Relaxed structures from a DFT study of Ti on Zr's site next to interstitial F in ZrO2 (P21/c)

They can include metastable forms and reference structures, such as a clean host or a free molecule. Learned potentials proposed many of the starting structures, and made any amorphous part.

A periodic cell (FO96TiZr47, charge -1), relaxed in HSE06:
145
Lattice="-4.2653 -10.3944 -5.2491 4.2653 -10.3944 5.2491 -11.1837 5.1972 5.2491" pbc="T T T"
Zr -3.195 -10.225 -3.7
O -4.818 -9.107 -2.755
O -4.522 -11.739 -2.481
O -4.461 -6.561 -2.505
O -2.591 -14.652 -1.853
O -7.741 -9.473 -1.85
O -2.451 -9.561 -1.823
O -2.601 -4.302 -1.828
Zr -6.053 -10.615 -1.528
Zr -6.034 -5.446 -1.527
Zr -3.804 -13.204 -1.102
Zr -3.764 -8.059 -1.117
Zr -8.991 -8.011 -1.084
O -12.263 -7.188 -1.016
O -2.097 -17.285 -0.785
O -7.253 -12.094 -0.788
O -7.253 -6.897 -0.78
O -2.089 -6.921 -0.812
O -2.172 -11.949 -0.57
O -0.231 -19.531 -0.15
O -0.253 -9.215 -0.158
O -10.459 -3.894 -0.159
O -5.357 -14.318 -0.142
O -0.249 -14.312 -0.127
O -10.521 -9.165 -0.106
O -5.357 -9.135 -0.141
O -0.233 -3.951 -0.125
O -5.355 -3.949 -0.114
O -4.928 -11.661 0.14
O -4.894 -6.485 0.11
O -10.032 -6.498 0.156
F -12.31 -5.391 0.471
O -3.03 -13.913 0.775
O -8.179 -8.716 0.78
O -3.03 -8.728 0.773
O -8.168 -3.519 0.786
O -3.026 -3.498 0.8
O -13.485 -3.3 0.889
Zr -1.3 -18.002 1.101
Zr -6.494 -12.772 1.109
Zr -6.492 -7.578 1.088
Zr -1.327 -7.609 1.085
Zr -11.713 -7.512 1.089
Zr -11.645 -2.374 1.103
Zr -6.488 -2.39 1.109
Zr -1.316 -2.362 1.107
Zr -1.34 -12.78 1.174
Zr -4.242 -15.381 1.536
Zr 0.91 -15.366 1.52
Zr -9.417 -10.16 1.523
Zr -4.247 -10.188 1.541
Zr 0.881 -10.186 1.503
Zr -9.433 -4.963 1.528
Zr -4.233 -4.991 1.523
Zr 0.894 -4.978 1.508
Zr -4.251 0.23 1.539
O -2.529 -16.519 1.843
O -7.7 -11.287 1.833
O -7.711 -6.122 1.848
O -2.53 -6.12 1.83
O -7.681 -0.897 1.821
O -2.552 -0.899 1.833
O -2.574 -11.33 1.932
O -13.08 -6.509 2.306
O -10.938 -3.808 2.45
O -5.809 -14.26 2.491
O -0.655 -14.277 2.524
O -5.812 -9.065 2.495
O -0.673 -9.071 2.501
O -10.972 -8.996 2.485
O -5.805 -3.876 2.504
O -0.661 -3.869 2.496
O -5.831 1.334 2.517
O -5.356 -6.536 2.738
O -10.526 -1.328 2.741
O -5.37 -16.916 2.766
O -10.531 -11.705 2.751
O -5.371 -11.725 2.752
O -0.209 -11.736 2.771
O -0.201 -6.538 2.75
O -10.643 -6.433 2.806
O -5.364 -1.339 2.758
O -8.678 -14.684 3.418
O -3.454 -14.685 3.397
O -8.663 -9.488 3.418
O -3.486 -9.485 3.432
O 1.657 -9.499 3.404
O -8.632 -4.303 3.402
O -3.478 -4.31 3.412
O -8.711 0.77 3.427
Zr -12.093 -10.598 3.725
Zr -6.95 -10.61 3.719
Zr -6.939 -5.422 3.708
Zr -1.774 -5.427 3.724
Zr -12.075 -0.219 3.72
Zr -6.955 -0.241 3.737
Zr -6.998 -15.817 3.783
Zr -1.781 -10.615 3.758
Ti -12.224 -5.607 3.807
Zr -4.675 -13.22 4.139
Zr -9.879 -7.98 4.139
Zr -9.894 -2.872 4.121
Zr -9.827 2.349 4.104
Zr -9.865 -13.183 4.155
Zr 0.477 -13.219 4.175
Zr -4.693 -8.011 4.157
Zr 0.471 -8.021 4.157
Zr -4.691 -2.822 4.151
O -8.131 -12.111 4.438
O -8.144 -1.746 4.446
O -2.976 -12.089 4.493
O 2.193 -12.093 4.471
O -8.159 -6.888 4.456
O -2.984 -6.897 4.473
O -6.271 -9.121 5.115
O -1.104 -9.12 5.147
O -6.264 -3.939 5.12
O -0.643 -11.661 5.386
O -10.971 -11.63 5.363
O -5.809 -11.648 5.364
O -11 -6.496 5.38
O -5.816 -6.46 5.361
O -0.657 -6.461 5.383
O -10.958 -1.292 5.369
O -5.818 -1.283 5.379
O -10.887 3.92 5.384
O -9.109 -8.667 6.032
O 1.246 -8.706 6.034
O -9.113 -3.507 6.028
O -3.937 -3.486 6.036
O -9.087 1.689 5.998
O -3.95 -8.671 6.069
Zr -7.387 -7.57 6.337
Zr -7.403 -2.384 6.331
Zr -2.24 -7.554 6.383
Zr -5.138 -10.195 6.766
Zr -5.145 -4.967 6.766
O -8.545 -11.224 7.06
O -8.585 -6.093 7.079
O -3.421 -6.038 7.068
O -8.586 -0.889 7.08
O -6.711 -9.048 7.737
O -6.722 -3.85 7.734
O -6.247 -6.522 7.985
Zr -7.807 -5.406 8.971

A periodic cell (FO96TiZr47, charge -2, net moment 1 μB), relaxed in HSE06:
145
Lattice="-4.2653 -10.3944 -5.2491 4.2653 -10.3944 5.2491 -11.1837 5.1972 5.2491" pbc="T T T"
Zr -3.191 -10.251 -3.686
O -4.86 -9.107 -2.763
O -4.554 -11.731 -2.487
O -4.462 -6.559 -2.509
O -2.596 -14.683 -1.85
O -2.501 -9.511 -1.851
O -7.754 -9.478 -1.85
O -2.6 -4.297 -1.834
Zr -6.059 -10.61 -1.531
Zr -6.035 -5.44 -1.534
Zr -3.732 -13.161 -1.11
Zr -3.77 -8.059 -1.13
Zr -8.997 -8.008 -1.084
O -12.291 -7.164 -0.989
O -2.097 -17.294 -0.785
O -7.259 -12.09 -0.785
O -7.25 -6.902 -0.789
O -2.093 -6.909 -0.801
O -2.155 -12.005 -0.578
O -0.238 -19.532 -0.157
O -5.35 -14.306 -0.142
O -0.238 -14.318 -0.129
O -10.514 -9.171 -0.115
O -5.363 -9.126 -0.143
O -0.238 -9.145 -0.096
O -10.457 -3.888 -0.149
O -5.364 -3.941 -0.119
O -0.246 -3.947 -0.136
O -4.93 -11.647 0.138
O -10.03 -6.495 0.132
O -4.904 -6.47 0.112
F -12.262 -5.37 0.517
O -3.025 -13.922 0.79
O -8.18 -8.709 0.782
O -3.038 -8.713 0.78
O -8.174 -3.515 0.793
O -3.036 -3.497 0.792
O -13.484 -3.31 0.875
Zr -1.302 -18.007 1.1
Zr -6.481 -12.774 1.1
Zr -1.339 -12.75 1.132
Zr -6.491 -7.574 1.083
Zr -1.325 -7.607 1.091
Zr -11.745 -7.501 1.112
Zr -11.652 -2.384 1.107
Zr -6.494 -2.393 1.107
Zr -1.325 -2.365 1.105
Zr -4.241 -15.372 1.527
Zr 0.906 -15.358 1.514
Zr -9.418 -10.157 1.523
Zr -4.245 -10.18 1.535
Zr 0.884 -10.187 1.507
Zr -9.444 -4.983 1.532
Zr -4.232 -4.988 1.522
Zr 0.894 -4.981 1.507
Zr -4.259 0.229 1.538
O -2.531 -16.52 1.841
O -7.697 -11.288 1.83
O -7.7 -6.106 1.835
O -2.532 -6.105 1.834
O -7.682 -0.896 1.817
O -2.573 -0.906 1.831
O -2.575 -11.314 1.93
O -13.166 -6.586 2.252
O -5.812 -14.26 2.495
O -0.654 -14.275 2.519
O -5.812 -9.06 2.491
O -0.677 -9.069 2.52
O -10.986 -9.023 2.487
O -5.804 -3.873 2.504
O -0.657 -3.87 2.477
O -10.959 -3.828 2.485
O -5.84 1.336 2.513
O -10.583 -6.48 2.749
O -5.355 -6.533 2.739
O -10.525 -1.336 2.741
O -5.373 -16.92 2.759
O -10.523 -11.714 2.75
O -5.369 -11.725 2.751
O -0.213 -11.727 2.77
O -0.206 -6.543 2.751
O -5.37 -1.338 2.759
O -8.675 -14.694 3.428
O -3.462 -14.691 3.404
O -8.66 -9.489 3.412
O -3.488 -9.481 3.434
O 1.66 -9.5 3.407
O -8.636 -4.308 3.405
O -3.475 -4.3 3.413
O -8.702 0.781 3.409
Zr -12.089 -10.603 3.722
Zr -6.953 -10.611 3.715
Zr -6.94 -5.421 3.707
Zr -1.76 -5.405 3.723
Zr -12.08 -0.223 3.719
Zr -6.953 -0.236 3.737
Zr -6.991 -15.822 3.793
Zr -1.783 -10.612 3.755
Ti -12.15 -5.485 3.766
Zr -4.676 -13.219 4.142
Zr -9.889 -7.97 4.13
Zr -9.886 -2.867 4.138
Zr -9.836 2.34 4.105
Zr -9.865 -13.192 4.16
Zr 0.466 -13.218 4.162
Zr -4.688 -8.005 4.154
Zr 0.47 -8.022 4.158
Zr -4.69 -2.82 4.153
O -8.13 -12.112 4.442
O -8.138 -6.901 4.444
O -8.142 -1.737 4.45
O -2.982 -12.089 4.49
O 2.178 -12.091 4.466
O -2.982 -6.883 4.473
O -6.263 -9.123 5.11
O -1.11 -9.118 5.15
O -6.258 -3.941 5.118
O -5.813 -11.65 5.366
O -0.651 -11.659 5.383
O -10.971 -11.633 5.362
O -10.916 -6.503 5.398
O -5.809 -6.458 5.362
O -0.654 -6.456 5.379
O -10.954 -1.279 5.368
O -5.814 -1.286 5.38
O -10.907 3.91 5.371
O -9.09 -8.684 6.026
O 1.236 -8.706 6.036
O -9.081 -3.522 6.026
O -3.932 -3.489 6.039
O -9.076 1.633 5.97
O -3.947 -8.669 6.063
Zr -7.387 -7.573 6.332
Zr -7.394 -2.386 6.336
Zr -2.237 -7.55 6.377
Zr -5.138 -10.195 6.759
Zr -5.14 -4.971 6.77
O -8.551 -11.237 7.064
O -8.573 -6.094 7.08
O -3.422 -6.046 7.079
O -8.588 -0.913 7.088
O -6.71 -9.055 7.731
O -6.713 -3.857 7.735
O -6.242 -6.529 7.984
Zr -7.806 -5.413 8.972

A periodic cell (FO96TiZr47, charge -1), relaxed in DD-r2SCAN (20.6% exact exchange):
145
Lattice="-4.2734 -10.3983 -5.2344 4.2734 -10.3983 5.2344 -11.1317 5.1992 5.2344" pbc="T T T"
Zr -3.199 -10.238 -3.691
O -4.825 -9.107 -2.744
O -4.514 -11.737 -2.483
O -4.454 -6.562 -2.506
O -2.601 -14.664 -1.838
O -2.463 -9.573 -1.809
O -7.744 -9.493 -1.829
O -2.619 -4.325 -1.806
Zr -6.042 -10.609 -1.527
Zr -6.024 -5.439 -1.524
Zr -3.794 -13.193 -1.101
Zr -3.76 -8.054 -1.118
Zr -8.975 -8.006 -1.082
O -12.222 -7.196 -1.036
O -2.083 -17.306 -0.803
O -7.223 -12.115 -0.806
O -7.225 -6.917 -0.797
O -2.073 -6.94 -0.827
O -2.16 -11.95 -0.569
O -0.267 -9.221 -0.152
O -0.238 -19.539 -0.145
O -5.349 -14.318 -0.138
O -0.259 -14.315 -0.122
O -10.504 -9.165 -0.1
O -5.352 -9.135 -0.136
O -0.243 -3.95 -0.123
O -10.443 -3.894 -0.149
O -5.351 -3.949 -0.108
O -4.91 -11.658 0.132
O -10.007 -6.492 0.148
O -4.876 -6.483 0.102
F -12.297 -5.398 0.459
O -3.033 -13.896 0.787
O -8.172 -8.695 0.795
O -3.035 -8.711 0.786
O -8.165 -3.495 0.806
O -3.033 -3.477 0.813
O -13.454 -3.293 0.897
Zr -1.293 -18.012 1.097
Zr -6.472 -12.779 1.102
Zr -6.47 -7.584 1.083
Zr -1.321 -7.613 1.081
Zr -11.676 -7.52 1.084
Zr -11.613 -2.385 1.099
Zr -6.468 -2.394 1.105
Zr -1.309 -2.365 1.101
Zr -1.333 -12.783 1.17
Zr -4.228 -15.388 1.53
Zr 0.909 -15.375 1.514
Zr -9.389 -10.168 1.517
Zr -4.233 -10.194 1.536
Zr 0.88 -10.192 1.499
Zr -9.408 -4.97 1.526
Zr -4.219 -4.995 1.517
Zr 0.894 -4.98 1.499
Zr -4.239 0.228 1.533
O -2.503 -16.502 1.82
O -7.66 -11.269 1.809
O -7.671 -6.1 1.824
O -2.504 -6.099 1.807
O -7.638 -0.869 1.795
O -2.527 -0.876 1.808
O -2.55 -11.314 1.918
O -13.031 -6.512 2.304
O -5.796 -14.263 2.491
O -0.652 -14.278 2.523
O -5.796 -9.065 2.492
O -0.673 -9.068 2.501
O -10.941 -8.997 2.483
O -5.789 -3.874 2.502
O -0.657 -3.863 2.492
O -10.926 -3.825 2.455
O -5.816 1.338 2.515
O -10.487 -11.711 2.735
O -5.343 -11.731 2.737
O -5.327 -6.538 2.722
O -0.185 -6.537 2.735
O -10.483 -1.337 2.723
O -5.336 -1.337 2.743
O -5.34 -16.921 2.75
O -0.193 -11.738 2.756
O -10.596 -6.437 2.789
O -8.657 -14.703 3.414
O -3.449 -14.706 3.404
O -8.645 -9.514 3.428
O -3.483 -9.507 3.443
O 1.647 -9.521 3.413
O -8.617 -4.325 3.412
O -3.472 -4.329 3.418
O -8.693 0.752 3.433
Zr -12.044 -10.593 3.712
Zr -6.919 -10.609 3.709
Zr -1.765 -10.611 3.75
Zr -6.907 -5.416 3.695
Zr -1.754 -5.419 3.713
Zr -12.027 -0.212 3.707
Zr -6.925 -0.231 3.725
Zr -6.966 -15.813 3.765
Ti -12.166 -5.595 3.795
Zr -9.826 -13.183 4.14
Zr -4.653 -13.217 4.129
Zr -9.838 -7.977 4.126
Zr -4.668 -8.005 4.144
Zr 0.481 -8.014 4.145
Zr -9.857 -2.867 4.109
Zr -4.665 -2.814 4.136
Zr -9.784 2.359 4.087
Zr 0.487 -13.218 4.16
O -8.08 -12.137 4.408
O 2.216 -12.118 4.437
O -8.105 -6.912 4.423
O -2.946 -6.917 4.441
O -8.093 -1.766 4.411
O -2.939 -12.114 4.463
O -6.244 -9.125 5.105
O -1.092 -9.121 5.139
O -6.238 -3.939 5.109
O -5.769 -11.65 5.341
O -10.915 -11.63 5.34
O -5.776 -6.457 5.336
O -10.903 -1.288 5.345
O -0.616 -11.661 5.363
O -10.941 -6.492 5.356
O -0.63 -6.457 5.36
O -5.779 -1.278 5.355
O -10.831 3.923 5.36
O 1.248 -8.685 6.033
O -9.079 -8.646 6.034
O -9.087 -3.481 6.029
O -3.921 -3.463 6.031
O -9.05 1.707 5.984
O -3.937 -8.648 6.072
Zr -7.344 -7.576 6.318
Zr -7.362 -2.387 6.31
Zr -2.213 -7.559 6.365
Zr -5.102 -10.203 6.744
Zr -5.109 -4.97 6.742
O -8.482 -11.209 7.019
O -8.52 -6.07 7.037
O -3.372 -6.016 7.026
O -8.522 -0.865 7.04
O -6.672 -9.049 7.719
O -6.685 -3.848 7.715
O -6.196 -6.524 7.953
Zr -7.753 -5.4 8.944

A periodic cell (FO96TiZr47, charge -2, net moment 1 μB), relaxed in DD-r2SCAN (20.6% exact exchange):
145
Lattice="-4.2734 -10.3983 -5.2344 4.2734 -10.3983 5.2344 -11.1317 5.1992 5.2344" pbc="T T T"
Zr -3.193 -10.264 -3.676
O -4.866 -9.106 -2.749
O -4.549 -11.729 -2.487
O -4.453 -6.56 -2.507
O -2.607 -14.696 -1.833
O -7.758 -9.498 -1.826
O -2.513 -9.528 -1.835
O -2.617 -4.319 -1.81
Zr -6.048 -10.604 -1.528
Zr -6.025 -5.435 -1.528
Zr -3.719 -13.149 -1.11
Zr -3.766 -8.055 -1.128
Zr -8.979 -8.003 -1.081
O -12.25 -7.17 -1.003
O -2.082 -17.316 -0.8
O -7.229 -12.111 -0.801
O -7.222 -6.922 -0.802
O -2.077 -6.929 -0.817
O -2.143 -12.009 -0.573
O -0.244 -19.541 -0.149
O -5.342 -14.307 -0.137
O -0.247 -14.321 -0.122
O -10.496 -9.17 -0.106
O -5.357 -9.127 -0.136
O -0.246 -9.15 -0.092
O -10.439 -3.888 -0.14
O -5.359 -3.942 -0.112
O -0.254 -3.947 -0.132
O -4.91 -11.645 0.131
O -10.004 -6.488 0.127
O -4.884 -6.468 0.105
F -12.247 -5.377 0.516
O -3.028 -13.905 0.805
O -8.172 -8.688 0.799
O -3.041 -8.696 0.794
O -8.169 -3.491 0.814
O -3.042 -3.476 0.807
O -13.452 -3.302 0.885
Zr -1.295 -18.017 1.098
Zr -6.458 -12.782 1.094
Zr -1.331 -12.755 1.134
Zr -6.468 -7.579 1.08
Zr -1.318 -7.611 1.089
Zr -11.706 -7.51 1.108
Zr -11.618 -2.392 1.104
Zr -6.473 -2.396 1.105
Zr -1.319 -2.368 1.101
Zr -4.225 -15.378 1.522
Zr 0.906 -15.368 1.511
Zr -9.388 -10.165 1.519
Zr -4.23 -10.187 1.532
Zr 0.885 -10.192 1.503
Zr -9.416 -4.987 1.531
Zr -4.218 -4.993 1.518
Zr 0.895 -4.984 1.501
Zr -4.246 0.228 1.534
O -2.505 -16.504 1.82
O -7.656 -11.27 1.808
O -7.659 -6.085 1.813
O -2.504 -6.084 1.811
O -7.638 -0.869 1.792
O -2.548 -0.883 1.807
O -2.549 -11.297 1.917
O -13.124 -6.601 2.254
O -5.798 -14.263 2.496
O -0.65 -14.276 2.519
O -5.795 -9.06 2.49
O -0.675 -9.067 2.52
O -10.953 -9.023 2.487
O -5.787 -3.871 2.503
O -0.652 -3.865 2.474
O -10.936 -3.836 2.487
O -5.824 1.342 2.514
O -5.343 -16.924 2.746
O -10.478 -11.718 2.737
O -5.339 -11.731 2.737
O -10.54 -6.483 2.736
O -5.325 -6.535 2.724
O -0.189 -6.543 2.737
O -10.48 -1.341 2.725
O -5.341 -1.337 2.746
O -0.196 -11.729 2.758
O -8.654 -14.714 3.43
O -3.457 -14.713 3.413
O -8.64 -9.513 3.423
O -3.484 -9.503 3.446
O 1.651 -9.521 3.417
O -8.617 -4.329 3.416
O -3.469 -4.319 3.42
O -8.681 0.766 3.413
Zr -12.04 -10.599 3.712
Zr -6.92 -10.609 3.705
Zr -1.765 -10.609 3.748
Zr -6.906 -5.415 3.697
Zr -1.74 -5.397 3.714
Zr -12.031 -0.217 3.708
Zr -6.921 -0.225 3.727
Zr -6.958 -15.818 3.779
Ti -12.097 -5.476 3.756
Zr -9.824 -13.192 4.148
Zr -4.653 -13.216 4.132
Zr -9.847 -7.967 4.119
Zr -4.662 -8 4.143
Zr 0.48 -8.016 4.147
Zr -9.846 -2.86 4.127
Zr -4.664 -2.812 4.141
Zr -9.794 2.348 4.091
Zr 0.477 -13.216 4.151
O -8.079 -12.136 4.413
O 2.202 -12.115 4.434
O -8.085 -6.924 4.413
O -2.944 -6.903 4.442
O -8.089 -1.755 4.418
O -2.943 -12.114 4.461
O -6.234 -9.127 5.101
O -1.098 -9.118 5.143
O -6.231 -3.941 5.11
O -5.771 -11.652 5.343
O -10.914 -11.634 5.342
O -5.768 -6.455 5.34
O -10.898 -1.275 5.347
O -0.624 -11.659 5.363
O -10.858 -6.499 5.377
O -0.627 -6.453 5.358
O -5.772 -1.279 5.358
O -10.848 3.913 5.35
O -9.058 -8.664 6.03
O 1.238 -8.685 6.037
O -9.052 -3.496 6.029
O -3.915 -3.467 6.038
O -9.036 1.645 5.956
O -3.932 -8.647 6.066
Zr -7.343 -7.578 6.314
Zr -7.349 -2.388 6.319
Zr -2.208 -7.554 6.36
Zr -5.101 -10.201 6.738
Zr -5.103 -4.974 6.749
O -8.487 -11.221 7.026
O -8.508 -6.071 7.041
O -3.373 -6.024 7.039
O -8.524 -0.89 7.053
O -6.67 -9.055 7.714
O -6.674 -3.853 7.719
O -6.19 -6.53 7.954
Zr -7.75 -5.408 8.947

A periodic cell (FO96TiZr47, charge -1), relaxed in r2SCAN:
145
Lattice="-4.2817 -10.4501 -5.2588 4.2817 -10.4501 5.2588 -11.1779 5.2251 5.2588" pbc="T T T"
Zr -3.206 -10.284 -3.709
O -4.843 -9.153 -2.759
O -4.526 -11.797 -2.492
O -4.463 -6.596 -2.516
O -2.607 -14.739 -1.843
O -2.473 -9.621 -1.814
O -7.77 -9.543 -1.833
O -2.625 -4.349 -1.81
Zr -6.061 -10.666 -1.531
Zr -6.042 -5.472 -1.529
Zr -3.81 -13.265 -1.107
Zr -9.008 -8.05 -1.09
Zr -3.774 -8.099 -1.125
O -12.266 -7.232 -1.044
O -2.09 -17.394 -0.811
O -7.248 -12.178 -0.814
O -7.25 -6.955 -0.805
O -2.079 -6.977 -0.835
O -2.17 -12.017 -0.574
O -0.269 -9.266 -0.154
O -10.481 -3.913 -0.152
O -0.241 -19.637 -0.146
O -5.371 -14.391 -0.14
O -0.263 -14.387 -0.124
O -10.544 -9.212 -0.104
O -5.374 -9.181 -0.138
O -5.374 -3.97 -0.11
O -0.247 -3.971 -0.124
O -4.926 -11.716 0.135
O -10.038 -6.525 0.149
O -4.89 -6.515 0.104
F -12.336 -5.424 0.462
O -3.045 -13.964 0.797
O -3.045 -8.752 0.793
O -8.202 -8.736 0.803
O -8.194 -3.509 0.814
O -3.045 -3.492 0.821
O -13.5 -3.309 0.904
Zr -1.296 -18.098 1.104
Zr -6.495 -12.838 1.11
Zr -11.719 -7.552 1.09
Zr -6.493 -7.617 1.09
Zr -1.325 -7.645 1.089
Zr -11.653 -2.391 1.106
Zr -6.49 -2.401 1.113
Zr -1.315 -2.373 1.109
Zr -1.337 -12.842 1.178
Zr -4.246 -15.461 1.535
Zr 0.909 -15.447 1.519
Zr -9.426 -10.214 1.522
Zr -4.252 -10.24 1.541
Zr 0.88 -10.238 1.505
Zr -9.445 -4.99 1.53
Zr -4.238 -5.015 1.522
Zr 0.892 -5 1.504
Zr -4.257 0.234 1.538
O -2.514 -16.583 1.825
O -7.69 -11.323 1.814
O -7.7 -6.127 1.827
O -2.515 -6.127 1.811
O -7.668 -0.871 1.798
O -2.538 -0.877 1.812
O -2.561 -11.366 1.922
O -13.086 -6.547 2.31
O -5.823 -14.334 2.5
O -0.661 -14.349 2.534
O -5.823 -9.109 2.502
O -0.681 -9.112 2.512
O -10.986 -9.04 2.492
O -5.816 -3.893 2.512
O -0.666 -3.882 2.502
O -10.971 -3.843 2.466
O -5.843 1.346 2.525
O -10.524 -11.77 2.749
O -5.346 -6.572 2.736
O -0.186 -6.57 2.749
O -10.52 -1.344 2.737
O -5.36 -17.006 2.765
O -5.362 -11.79 2.752
O -0.193 -11.797 2.77
O -10.634 -6.47 2.802
O -5.355 -1.345 2.757
O -8.69 -14.777 3.432
O -3.467 -14.784 3.425
O -8.68 -9.564 3.448
O 1.649 -9.57 3.434
O -3.489 -4.352 3.438
O -8.652 -4.349 3.432
O -3.499 -9.557 3.463
O -8.728 0.754 3.452
Zr -12.09 -10.65 3.731
Zr -6.946 -10.666 3.729
Zr -1.764 -5.451 3.732
Zr -6.935 -5.448 3.715
Zr -12.072 -0.218 3.727
Zr -6.952 -0.237 3.744
Zr -6.994 -15.895 3.783
Zr -1.773 -10.669 3.769
Ti -12.209 -5.626 3.816
Zr -4.675 -13.287 4.145
Zr -9.88 -8.021 4.142
Zr -9.898 -2.885 4.126
Zr -9.827 2.367 4.105
Zr -9.868 -13.253 4.157
Zr 0.481 -13.288 4.178
Zr 0.475 -8.059 4.162
Zr -4.692 -8.05 4.16
Zr -4.689 -2.833 4.153
O -8.115 -12.199 4.425
O -8.139 -6.95 4.438
O -8.127 -1.777 4.428
O -2.954 -12.177 4.479
O 2.217 -12.18 4.453
O -2.963 -6.954 4.458
O -6.276 -9.171 5.128
O -6.27 -3.959 5.132
O -1.106 -9.166 5.161
O -10.957 -11.688 5.366
O -5.792 -11.707 5.367
O -0.622 -11.718 5.39
O -10.983 -6.523 5.382
O -5.8 -6.489 5.363
O -0.636 -6.489 5.386
O -10.944 -1.293 5.371
O -5.802 -1.284 5.382
O -10.875 3.943 5.387
O -9.089 1.715 6.014
O -9.119 -8.686 6.066
O -3.958 -8.689 6.103
O 1.245 -8.725 6.066
O -9.126 -3.496 6.062
O -3.942 -3.478 6.063
Zr -7.376 -7.608 6.35
Zr -7.394 -2.394 6.343
Zr -2.227 -7.592 6.396
Zr -5.131 -10.248 6.773
Zr -5.138 -4.99 6.771
O -8.521 -11.262 7.048
O -8.56 -6.097 7.066
O -3.394 -6.045 7.056
O -8.561 -0.866 7.069
O -6.709 -9.093 7.754
O -6.722 -3.866 7.751
O -6.225 -6.557 7.992
Zr -7.789 -5.432 8.989

A periodic cell (FO96TiZr47, charge -2, net moment 1 μB), relaxed in r2SCAN:
145
Lattice="-4.2817 -10.4501 -5.2588 4.2817 -10.4501 5.2588 -11.1779 5.2251 5.2588" pbc="T T T"
Zr -3.194 -10.312 -3.693
O -4.877 -9.152 -2.762
O -4.56 -11.788 -2.495
O -4.462 -6.595 -2.517
O -2.614 -14.772 -1.837
O -2.513 -9.585 -1.835
O -7.783 -9.547 -1.83
O -2.625 -4.344 -1.814
Zr -6.066 -10.66 -1.532
Zr -6.043 -5.467 -1.534
Zr -3.735 -13.221 -1.119
Zr -3.779 -8.1 -1.134
Zr -9.013 -8.047 -1.088
O -12.294 -7.207 -1.012
O -2.087 -17.405 -0.808
O -7.254 -12.174 -0.809
O -7.247 -6.959 -0.811
O -2.082 -6.968 -0.826
O -2.145 -12.073 -0.582
O -0.246 -19.639 -0.149
O -5.363 -14.38 -0.14
O -0.252 -14.392 -0.124
O -10.537 -9.217 -0.109
O -5.379 -9.173 -0.138
O -0.254 -9.199 -0.095
O -5.382 -3.963 -0.114
O -0.259 -3.968 -0.133
O -10.479 -3.909 -0.143
O -4.924 -11.702 0.133
O -10.037 -6.521 0.131
O -4.897 -6.501 0.106
F -12.294 -5.407 0.522
O -3.04 -13.969 0.813
O -8.203 -8.729 0.807
O -3.053 -8.736 0.802
O -8.199 -3.505 0.821
O -3.054 -3.49 0.815
O -13.497 -3.317 0.894
Zr -1.296 -18.103 1.107
Zr -6.481 -12.841 1.102
Zr -1.334 -12.812 1.141
Zr -6.491 -7.612 1.087
Zr -1.321 -7.645 1.096
Zr -11.75 -7.543 1.115
Zr -11.657 -2.397 1.111
Zr -6.495 -2.404 1.112
Zr -1.323 -2.374 1.109
Zr -4.243 -15.45 1.527
Zr 0.905 -15.439 1.515
Zr -9.425 -10.211 1.524
Zr -4.25 -10.232 1.538
Zr 0.883 -10.238 1.509
Zr -9.453 -5.007 1.535
Zr -4.237 -5.013 1.522
Zr 0.893 -5.005 1.505
Zr -4.265 0.234 1.539
O -2.515 -16.584 1.824
O -7.685 -11.323 1.812
O -7.689 -6.112 1.817
O -2.515 -6.111 1.814
O -7.668 -0.87 1.795
O -2.559 -0.883 1.811
O -2.56 -11.348 1.92
O -13.178 -6.642 2.271
O -5.825 -14.333 2.505
O -0.659 -14.346 2.53
O -10.997 -9.064 2.496
O -5.822 -9.104 2.501
O -0.683 -9.111 2.531
O -10.981 -3.853 2.496
O -5.814 -3.889 2.513
O -0.66 -3.882 2.485
O -5.851 1.35 2.524
O -5.344 -6.568 2.737
O -10.517 -1.347 2.739
O -5.362 -17.008 2.761
O -10.515 -11.777 2.751
O -5.359 -11.79 2.751
O -0.196 -11.788 2.771
O -0.19 -6.576 2.751
O -10.585 -6.509 2.752
O -5.36 -1.344 2.76
O -8.687 -14.788 3.448
O -3.474 -14.79 3.433
O -8.676 -9.563 3.444
O 1.653 -9.571 3.438
O -8.652 -4.354 3.435
O -3.485 -4.343 3.44
O -8.716 0.767 3.433
O -3.501 -9.553 3.467
Zr -12.086 -10.657 3.731
Zr -6.949 -10.665 3.725
Zr -6.934 -5.447 3.716
Zr -1.749 -5.429 3.733
Zr -12.077 -0.222 3.727
Zr -6.95 -0.233 3.746
Zr -6.986 -15.9 3.797
Zr -1.774 -10.666 3.768
Ti -12.145 -5.513 3.78
Zr -4.676 -13.287 4.148
Zr -9.891 -8.01 4.135
Zr -9.891 -2.881 4.142
Zr -9.836 2.357 4.108
Zr -9.866 -13.261 4.165
Zr 0.471 -13.287 4.168
Zr 0.476 -8.06 4.165
Zr -4.687 -8.044 4.16
Zr -4.688 -2.831 4.158
O -8.113 -12.199 4.43
O -8.118 -6.962 4.428
O -8.125 -1.767 4.434
O -2.958 -12.178 4.476
O 2.204 -12.178 4.45
O -2.96 -6.94 4.458
O -6.267 -9.172 5.124
O -6.263 -3.961 5.132
O -1.111 -9.164 5.165
O -10.955 -11.691 5.369
O -5.795 -11.709 5.369
O -0.629 -11.716 5.389
O -10.898 -6.53 5.401
O -5.792 -6.486 5.366
O -0.632 -6.484 5.384
O -10.94 -1.282 5.372
O -5.797 -1.286 5.385
O -10.891 3.932 5.378
O -9.076 1.655 5.986
O -9.099 -8.702 6.063
O -3.954 -8.687 6.098
O 1.236 -8.725 6.07
O -9.094 -3.511 6.06
O -3.936 -3.481 6.069
Zr -7.376 -7.61 6.346
Zr -7.383 -2.395 6.35
Zr -2.223 -7.587 6.391
Zr -5.129 -10.246 6.767
Zr -5.133 -4.993 6.777
O -8.526 -11.273 7.054
O -8.547 -6.097 7.069
O -3.395 -6.052 7.068
O -8.564 -0.892 7.081
O -6.707 -9.098 7.749
O -6.711 -3.871 7.754
O -6.219 -6.562 7.993
Zr -7.786 -5.439 8.992
